We ran RPBE ΔSCF on r2SCAN+rVV10 geometries on a surface Mo atom (bonded to 10 Mo, and to Cl of the adsorbate; level with the adsorbate-free surface's top heavy atom; one of 6 alike) beside reacted SiMeCl3 (split into CH3Si (on Mo) and 3 × Cl (on Mo)) on bare Mo(110) (coverage 0.89 per nm²) (remark: its lab check passed, but had no case like this; other products may be lower) and found that its Mo 3d5/2 core-level binding energy (CLBE, Fermi-level reference, aligned to one measured peak) is 227.71 eV and its Mo 3d5/2 binding energy shift relative to the substrate peak is -0.19 eV.